Calculated properties

crystal; space group; case; functional; remark; result; experimental value
Cu2BeSiSe4; I-4; temperature: 300; Boltzmann equation in PET-MAD, on a structure that the potential relaxed and DFT didn't; -; "average lattice thermal conductivity at 300 K from the Boltzmann transport equation with a machine-learned potential 5.49 W/(m K); lattice contribution to the thermal conductivity at 300 K, maximum over all directions (Boltzmann transport, machine-learnt potential) 5.70 W/(m K); LTC in the most thermally resistive direction at 300 K from the phonon Boltzmann equation with MLIP force constants 5.38 W/(m K); max/min LTC anisotropy at 300 K (MLIP-BTE) 1.06; directionally averaged lattice thermal conductivity κ_L of the isotopically pure crystal at 300 K from the phonon BTE with an ML potential 5.54 W/(m K); mean relative phonon linewidth at 300 K (BTE, machine-learning potential) 1.82 %"; -
rhombohedral LiSr4CeCd4As7; R3m; -; r²SCAN; -; r2SCAN high-frequency relative permittivity 11.42; -
trigonal PtTe5; P-3m1; -; r2SCAN+rVV10, for the best-conducting or the mean polarisation; above a zero of ε1 at 0.19 eV that is too damped to count; lowest plasmon energy for the electric field along the most conductive direction or averaged over directions 17.90 eV; -
monoclinic scandium(III) sulfide; C2/m; (40-1) slab; r²SCAN; perhaps lowered by a distortion; γ_surf 0.40 J/m2; -
Fe7Si3; R-3m; -; r²SCAN; -; "calculated density 7.37 g/cm^3; energy above the convex hull of competing phases 37 meV atom⁻¹; atomization energy per atom 4.86 eV per atom; density of states at the Fermi level 0.62 per eV per atom"; -
trigonal La4Ti2W7O27; P321; -; r²SCAN; -; "energy above the convex hull of competing phases 46 meV atom⁻¹; density of states at the Fermi level 0.19 per eV per atom"; -
hexagonal Mg2SnN; P63/mmc; start: PBEsol; G₀W₀@PBEsol; -; "inelastic lifetime τ of 2 eV electrons from PBEsol-based G0W0 8.8 fs; inelastic mean free path λ for electrons at 2 eV from one-shot GW with a PBEsol starting point 12.7 nm; G0W0/PBEsol hot-hole lifetime at 2 eV 4.8 fs; hole λ_inel (2 eV, G₀W₀ on PBEsol) 2.6 nm; inelastic mean free path λ for electrons at 5 eV from one-shot GW with a PBEsol starting point 2.2 nm"; -
Nb6C5H; C2/m; (10-1) surface; r²SCAN; -; γ_surf 1.75 J/m2; -
HfMnCo4Al2; P4/mmm; (112) surface; r²SCAN; -; γ_surf 2.34 J/m2; -
tetragonal Na3LiCd2Ge2Se8; P-4; -; r2SCAN+rVV10; -; total magnetic moment per atom 0.00 μ_B/atom; -
KN3H; P1; -; HSE06; -; volume 17.6 Å^3/atom; -
tetragonal HfNbCu; P4/nmm; -; r²SCAN; -; "calculated density 10.82 g/cm^3; energy above the convex hull of competing phases 21 meV atom⁻¹; atomization energy per atom 5.66 eV per atom; density of states at the Fermi level 0.77 per eV per atom"; -
tetragonal LiSrO; P4/nmm; (111) slab; r²SCAN; -; WF 1.95 eV; -
TlBa6Zr6SbO21; R-3; -; r²SCAN; -; K_0 161 GPa; -
orthorhombic Mo2Pt; Cmcm; (010) slab; r²SCAN; -; γ_surf 2.32 J/m2; -
rhombohedral CoAl(BO3)2; R-3; temperature: 300; r2SCAN+U; -; κ_L along c at 300 K (r2SCAN+U, phonon BTE) 40.85 W/(m K); -
HfZrBe4; P6/mmm; -; GGA-PBEsol; -; total magnetic moment per atom 0.00 μ_B/atom; -
rhombohedral LiSr6Al6TaO18; R-3; -; r²SCAN; -; calculated direct gap E_g^dir 5.16 eV; -
monoclinic sodium trisulfide; C2/c; -; r2SCAN+rVV10; -; K_0 20 GPa; -
Ba3Y2ScTi3N9; C2/c; -; HSEsol; -; ΔE_f -1.60 eV per atom; -
hexagonal Mg3Ru3Al2B16; P-62m; -; r2SCAN+rVV10; -; volume 9.1 Å^3/atom; -
SnSe; R-3m; -; HSE06 with spin-orbit coupling; -; "minimum direct gap minus fundamental gap from HSE06 with spin-orbit coupling 0.00 eV; HSE06 band gap reduction due to spin-orbit coupling 0.05 eV"; -
hexagonal AcZn2; P63/mmc; -; r²SCAN; -; "shear modulus 24 GPa; Young's modulus of elasticity 63 GPa"; -
ZnAl3As3S; Pmn21; -; HSEsol; -; calculated E_gap 2.29 eV; -
BaZnSiO4; Pna21; -; r²SCAN; -; "highest longitudinal piezoelectric stress constant 0.28 C/m²; d_33,max 3.9 pC/N; piezoelectric voltage coefficient g_33 along the direction of its maximum 40.7 mV m/N; max. piezoelectric shear coefficient d_shear 7.6 pC/N; d_h 0.1 pC/N; maximum thickness-extensional electromechanical coupling k_t² 0.6 %"; -
triclinic NaMo2O4; P-1; -; r²SCAN; -; calculated E_gap 0.57 eV; -
triclinic CaAl2SiS6; P1; -; r²SCAN; -; volume 23.1 Å^3/atom; -
kyanite (Al2SiO5); P-1; -; r²SCAN; -; ΔE_f -3.22 eV per atom; formation enthalpy -2594.2 kJ/mol (kyanite, 298 K, assessed for consistency with phase equilibria)
L12 Pd3Pt; -; -; r²SCAN; -; ΔE_f -0.02 eV per atom; -
rhombohedral ThB2N; R-3m; -; GGA-PBEsol; -; calculated E_gap 0.00 eV; -
monoclinic Y2Zr4O11; Cm; -; HSE06; -; calculated E_gap 5.62 eV; -
Rb2Na2Sn2Sb2BrCl; R3m; temperature: 600, bands: hse06, carriers: electrons, doping: 19; phonons at Γ and the response to a field (r2SCAN); -; "static relative permittivity supplied to AMSET 10.9; effective polar-optical-phonon (POP) energy 17 meV"; -